DFT results

hydroxylated monoclinic HfO2(001), with 7.6 bridging OH per nm², C atom (in C6H16HfN2; bonded to 3 H and N; one of 2 alike) of the adsorbed product of the step O-H* + O-Hf(NEtMe)3* → (O)2Hf(NEtMe)2* + HNEtMe (earlier: Hf(NEtMe)4 binds at O-H and loses NEtMe as HNEtMe), coverage 0.95 per nm²
functional: HSE06 ΔSCF on r2SCAN+rVV10 geometries
remark: not checked against measurements; the product may have lower forms
core-level C 1s binding-energy shift relative to C bonded to 3 H and N in gaseous Hf(NEtMe)4, a mean over 4 such atoms: -0.31 eV

hydroxyl-covered (0001) face of alpha-Al2O3 bearing 15.3 bridged OH groups per square nanometre, C atom (bonded to 2 H, O and C; C-O 1.40 Å, C-C 1.52 Å) of intact adsorbed Ti(OEt)4, coverage 0.73 per nm²
functional: PBEsol ΔSCF on r2SCAN+rVV10 geometries
remark: not checked against measurements
core-level C 1s binding-energy shift (relative to C bonded to 2 H, O and C in gaseous Ti(OEt)4): -0.20 eV

bare Si(100), with buckled dimers (p(2×2)), C atom (bonded to 3 H and C; one of 6 alike) of intact adsorbed SiH2(NHtBu)2, coverage 0.42 per nm²
functional: r2SCAN ΔSCF on r2SCAN+rVV10 geometries
remark: not checked against measurements; at best metastable, as a reacted form is lower
core-level C 1s binding-energy shift (relative to C bonded to 3 H and C in gaseous SiH2(NHtBu)2): -0.54 eV
initial-state part of the C 1s shift (relative to C bonded to 3 H and C in gaseous SiH2(NHtBu)2): 1.11 eV
final-state (screening) part of the C 1s shift (relative to C bonded to 3 H and C in gaseous SiH2(NHtBu)2): -1.65 eV

bare TiN(100), C atom (bonded to H and 2 C; one of 3 alike) of intact adsorbed benzaldehyde, coverage 0.86 per nm²
functional: RPBE ΔSCF on r2SCAN+rVV10 geometries
remark: not checked against measurements
core-level C 1s binding-energy shift (relative to C bonded to H and 2 C in gaseous benzaldehyde, a mean over 3 such atoms, after adding the adsorbate-free surface's work function): -3.40 eV

bare hexagonal La2O3(0001), C atom (bonded to O and Mo, and to O of the surface) of intact adsorbed Mo(CO)6, coverage 0.83 per nm²
functional: HSE06 ΔSCF on r2SCAN+rVV10 geometries
remark: not checked against measurements; a bond of the surface opens; a little less sure, as it converged slowly
C 1s XPS binding-energy shift w.r.t. C bonded to O and Mo in gas-phase hexacarbonylmolybdenum(0): -2.19 eV

H/Ru(0001) (1 ML, fcc hollow), C atom (in C16H40N4Ta, which has no bond to the surface; bonded to 3 H and C; one of 9 alike) of reacted Ta(NtBu)(NEt2)3 (turned into C16H40N4Ta (with H from the slab, with no bond to the surface)), coverage 0.63 per nm²
functional: RPBE ΔSCF on r2SCAN+rVV10 geometries
remark: not checked against measurements; other products may be lower; the hole is probably overscreened in this small cell
core-level C 1s binding-energy shift (relative to C bonded to 3 H and C in gaseous Ta(NtBu)(NEt2)3, a mean over 9 such atoms, after adding the adsorbate-free surface's work function): 0.50 eV

clean (110) surface of GaAs, C atom (in C6H18HfN3; bonded to 3 H and N; one of 6 alike) of the adsorbed product of the step Hf(NMe2)4 → Hf(NMe2)3* + NMe2*, coverage 0.74 per nm²
functional: HSE06 ΔSCF on r2SCAN+rVV10 geometries
remark: not checked against measurements; the product may have lower forms
core-level C 1s binding-energy shift relative to C bonded to 3 H and N in gaseous Hf(NMe2)4, a mean over 8 such atoms: -0.30 eV

amorphous SiO2 surface at a coverage of 4.1 OH per nm², C atom (in C6H16N2Zr; bonded to 2 H, N and C; one of 2 alike) of the adsorbed product of the step O-H* + O-Zr(NEtMe)3* → (O)2Zr(NEtMe)2* + HNEtMe (earlier: Zr(NEtMe)4 binds at O-H and loses NEtMe as HNEtMe), coverage 0.69 per nm²
functional: HSE06 ΔSCF on r2SCAN+rVV10 geometries
remark: not checked against measurements; one small patch, and a learned potential made the glass; the surface is metastable, as it has a lower form; the product may have lower forms
ΔBE C 1s vs. C bonded to 2 H, N and C in Zr(NEtMe)4(g): 0.21 eV

OH-covered β-Ga2O3(010) (terminal hydroxyl density 5.8 nm⁻², bridging hydroxyl density 5.8 nm⁻²), C atom (in C4H10GaO; bonded to 3 H and C; one of 2 alike) of the adsorbed product of the step O-GaEt2* + N2O → O-GaEt(OEt)* + N2 (earlier: GaEt3 binds at O-H and loses Et as C2H6), coverage 0.73 per nm²
functional: r2SCAN ΔSCF on r2SCAN+rVV10 geometries
remark: not checked against measurements; the product may have lower forms
C 1s chemical shift ΔE_b against C with 3 H and one C as neighbours in triethylgallium vapour: -0.24 eV
initial-state part of the C 1s shift (relative to C bonded to 3 H and C in gaseous GaEt3): 0.72 eV
final-state C 1s core-level shift contribution relative to the C bonded to 3 H and C in free GaEt3 molecules: -0.96 eV

clean (10-10) surface of GaN, C atom (bonded to O and 2 C) of intact adsorbed hexafluoroacetylacetone (enol), coverage 1.01 per nm²
functional: PBEsol ΔSCF on r2SCAN+rVV10 geometries
remark: not checked against measurements; at best metastable, as a reacted form is lower; less sure, as electrons probably drifted into a level that the hole pulls down
change in carbon 1s binding energy from that of carbon bonded to O and 2 C in gaseous hexafluoroacetylacetone at heavy-atom distances of 1.31, 1.36 and 1.52 Å: -2.34 eV

nitrided SiO2 on 4H-SiC(11-20), C atom (bonded to 1 C at 1.65 Å and 3 Si at 1.92 to 1.94 Å; bonded to the added C; 3.8 Å into the 4H-SiC from the interface) at C on Si's site (charge 0; 3.7 Å into the 4H-SiC from the interface) in a stack
functional: HSE06 ΔSCF
remark: atoms' shifts narrowly missed their lab check; one small model of the interface
C 1s chemical shift relative to the same atom in the absence of the defect: 0.68 eV

adsorbate-free W(110), C atom (in C3NiO3; bonded to O and Ni, and to 3 W of the surface; one of 2 alike) of the adsorbed product of the step Ni(CO)4 → Ni(CO)3* + CO*, coverage 0.88 per nm²
functional: r2SCAN ΔSCF on r2SCAN+rVV10 geometries
remark: not checked against measurements; the product may have lower forms
C 1s CLS with the bare substrate's work function added, vs. gaseous Ni(CO)4 (C site bonded to O and Ni): -4.51 eV
initial-state part of the C 1s shift (relative to C bonded to O and Ni in gaseous Ni(CO)4, after adding the adsorbate-free surface's work function): -0.50 eV
final-state (screening) part of the C 1s shift (relative to C bonded to O and Ni in gaseous Ni(CO)4, after adding the adsorbate-free surface's work function): -4.01 eV

bare cubic TaN(100), distorted, C atom (bonded to H, 2 C and Zr; one of 5 alike) of intact adsorbed ZrCp(NMe2)3, coverage 0.65 per nm²
functional: r2SCAN ΔSCF on r2SCAN+rVV10 geometries
remark: not checked against measurements; the thin slab distorts; the surface is metastable, as it has a lower form; the slab is probably too thin, so it may be 0.4 eV off; the hole is probably overscreened in this small cell; a charge-transfer final state, so the main line may lie higher
core-level C 1s binding-energy shift (relative to C bonded to H, 2 C and Zr in gaseous ZrCp(NMe2)3, after adding the adsorbate-free surface's work function): -1.16 eV
final-state (screening) part of the C 1s shift (relative to C bonded to H, 2 C and Zr in gaseous ZrCp(NMe2)3, after adding the adsorbate-free surface's work function): -2.04 eV

pristine p(2×2)-reconstructed Ge(100) with buckled dimers, C atom (bonded to 2 O and C) of intact adsorbed EtCOOH, coverage 0.78 per nm²
functional: HSE06 ΔSCF on r2SCAN+rVV10 geometries
remark: not checked against measurements; less sure, as electrons probably drifted into a level that the hole pulls down
ΔE_B(C 1s) vs. CH3CH2COOH(g) (C atom bonded to 2 O atoms and to C): -1.64 eV

clean (10-10) surface of AlN, C atom (in C2H6N; bonded to 3 H and N; C-N 1.42 Å) of the adsorbed product of the step Ti(NMe2)4 → Ti(NMe2)3* + NMe2*, coverage 1.08 per nm²
functional: r2SCAN ΔSCF on r2SCAN+rVV10 geometries
remark: not checked against measurements; the product may have lower forms
C 1s binding energy shift with respect to C bonded to 3 H and N in gaseous tetrakis(dimethylamido)titanium, average of 8 such atoms: -0.25 eV
initial-state part of the C 1s shift (relative to C bonded to 3 H and N in gaseous Ti(NMe2)4, a mean over 8 such atoms): 1.18 eV
final-state (screening) part of the C 1s shift (relative to C bonded to 3 H and N in gaseous Ti(NMe2)4, a mean over 8 such atoms): -1.43 eV

bare Mo(110), C atom (bonded to O and 2 C, and to Mo of the surface; one of 2 alike) of intact adsorbed 2,2,6,6-tetramethyl-3,5-heptanedione (enol), coverage 0.65 per nm²
functional: r2SCAN ΔSCF on r2SCAN+rVV10 geometries
remark: not checked against measurements
core-level C 1s binding-energy shift (relative to C bonded to O and 2 C in gaseous Hthd, a mean over 2 such atoms, after adding the adsorbate-free surface's work function): -2.48 eV
initial-state part of the C 1s shift (relative to C bonded to O and 2 C in gaseous Hthd, a mean over 2 such atoms, after adding the adsorbate-free surface's work function): 0.46 eV
final-state (screening) part of the C 1s shift (relative to C bonded to O and 2 C in gaseous Hthd, a mean over 2 such atoms, after adding the adsorbate-free surface's work function): -2.94 eV

adsorbate-free Cu(111), C atom (bonded to 4 C; one of 2 alike) of intact adsorbed 2,2,6,6-tetramethyl-3,5-heptanedione (enol), coverage 0.67 per nm²
functional: RPBE ΔSCF on r2SCAN+rVV10 geometries
remark: not checked against measurements
core-level C 1s binding-energy shift (relative to C bonded to 4 C in gaseous Hthd, a mean over 2 such atoms, after adding the adsorbate-free surface's work function): -0.68 eV

amorphous Ta2O5 surface at a coverage of 4.7 OH per nm², C atom (in C2H5Al; bonded to 2 H, C and Al) of the adsorbed product of the step O-H* + O-AlEt2* → (O)2AlEt* + C2H6 (earlier: AlEt3 monomer binds at O-H and loses Et as C2H6), coverage 0.79 per nm²
functional: PBEsol ΔSCF on r2SCAN+rVV10 geometries
remark: not checked against measurements; one small patch, and a learned potential made the glass; the surface is metastable, as it has a lower form; the product may have lower forms
C 1s BE shift from C bound to 2 H, C and Al in gas-phase TEAl: -1.20 eV

clean β-Si3N4(10-10) slab, C atom (bonded to 3 H, and to Si of the surface) of intact adsorbed GaMe3, coverage 0.76 per nm²
functional: HSE06 ΔSCF on r2SCAN+rVV10 geometries
remark: not checked against measurements; partly dissociated, with a bond stretched by over 18%; at best metastable, as a reacted form is lower; less sure, as electrons probably drifted into a level that the hole pulls down
ΔE_B(C 1s) relative to gas-phase TMGa (C bound to 3 H and Ga): 2.11 eV

adsorbate-free Ir(111), C atom (bonded to H and 2 C, and to Ir of the surface; C-C 1.45 to 1.50 Å, C-surface Ir 2.18 Å) of intact adsorbed Ir(acac)3, coverage 0.63 per nm²
functional: PBEsol ΔSCF on r2SCAN+rVV10 geometries
remark: not checked against measurements
core-level C 1s binding-energy shift (relative to C bonded to H and 2 C in gaseous Ir(acac)3, after adding the adsorbate-free surface's work function): 0.27 eV

adsorbate-free Pt(111), C atom (in CH3; bonded to 3 H, and to Pt of the surface) of the adsorbed product of the step SiMe3* → SiMe2* + Me* (earlier: SiMe3(NMe2) dissociates at its bond to NMe2), coverage 0.94 per nm²
functional: r2SCAN ΔSCF on r2SCAN+rVV10 geometries
remark: not checked against measurements; the program warned about the relaxation's electronic state; the product may have lower forms
core-level C 1s binding-energy shift (relative to C bonded to 3 H and Si in gaseous SiMe3(NMe2), after adding the adsorbate-free surface's work function): -0.75 eV
initial-state term of the carbon 1s core-level shift (CLS) after adding the adsorbate-free surface's work function, taking carbon bonded to 3 H and Si in an isolated (CH₃)₃SiN(CH₃)₂ molecule as zero: 2.23 eV
final-state term of ΔE_B(C 1s) relative to C bonded to 3 H and Si in gaseous (CH3)3SiN(CH3)2 (adsorbate-free work function φ added to the surface E_B): -2.98 eV

bare zinc-blende ZnS(110), C atom (bonded to H and 2 C) of intact adsorbed acetylacetone (enol), coverage 0.82 per nm²
functional: PBEsol ΔSCF on r2SCAN+rVV10 geometries
remark: not checked against measurements; less sure, as electrons probably drifted into a level that the hole pulls down
C 1s CLS vs. gaseous acetylacetone (C site bonded to H and 2 C): 0.32 eV

4H-SiC (P63mc), As on Si's site next to P on Si's site, 4H polytype, charge 0, on the Si site with 4 C at 1.88 to 1.89 Å and the Si site with 4 C at 1.89 to 1.90 Å, atom: C with 1 P at 1.67 Å and 2 Si at 1.83 Å, 1.7 Å from the defect
functional: PBEsol ΔSCF on r2SCAN geometries
remark: such values missed their lab check
C 1s XPS chemical shift vs. the equivalent site in the defect-free crystal: -0.80 eV
C 1s XPS chemical shift vs. the mean of all carbon sites in the defect-free crystal: -0.83 eV

bare NiSi(010), in the setting Pnma, whose b is the shortest axis, C atom (bonded to 3 C and N; C-C 1.52 to 1.53 Å, C-N 1.53 Å) of intact adsorbed SiH2(NHtBu)2, coverage 0.44 per nm²
functional: RPBE ΔSCF on r2SCAN+rVV10 geometries
remark: not checked against measurements; the thin slab distorts; the surface is metastable, as it has a lower form
core-level C 1s binding-energy shift (relative to C bonded to N and 3 C in gaseous SiH2(NHtBu)2, after adding the adsorbate-free surface's work function): -0.19 eV

hydroxylated (0001) surface of wurtzite ZnO with 5.6 bridging OH groups per nm², C atom (in C10H14InO4; bonded to 3 H and C; one of 4 alike) of the adsorbed product of the step O-H* + In(acac)3 → O-In(acac)2* + Hacac, coverage 0.92 per nm²
functional: HSE06 ΔSCF on r2SCAN+rVV10 geometries
remark: not checked against measurements; the slab has an unscreened polarization field; the product may have lower forms
core-level C 1s binding-energy shift (relative to C bonded to 3 H and C in gaseous In(acac)3): -1.32 eV

hydroxylated monoclinic ZrO2(-111) surface (4.5 bridging OH/nm²), C atom (in C4H13N2OZr; bonded to 3 H and N; one of 4 alike) of the adsorbed product of the step O-Zr(NMe2)3* + H2O → O-Zr(NMe2)2(OH)* + HNMe2 (earlier: Zr(NMe2)4 binds at O-H and loses NMe2 as HNMe2), coverage 0.75 per nm²
functional: PBEsol ΔSCF on r2SCAN+rVV10 geometries
remark: not checked against measurements; the product may have lower forms
C 1s CLS relative to gas-phase Zr(NMe2)4 reference (C bonded to 3 H and N, mean over 8 atoms): -0.83 eV